{"formula": "K2N2F", "sg": "P-1", "case": "P substituting for N, 1 in 14", "xc": "r2SCAN", "energy of substitution [eV]": 0.44}